First-principles data

MnB in I4₁/amd | DFT (r2SCAN) | density of states at the Fermi level: 0.29 per eV per atom
Zn₄Mg₈Sr in I4/mmm | DFT (r2SCAN) | density of states at the Fermi level: 0.34 per eV per atom
Ti2VRu in P4/mmm | DFT (r2SCAN) | density of states at the Fermi level: 0.70 per eV per atom
Sn₄AgIr₂ in R3̄m | DFT (r2SCAN) | density of states at the Fermi level: 0.40 per eV per atom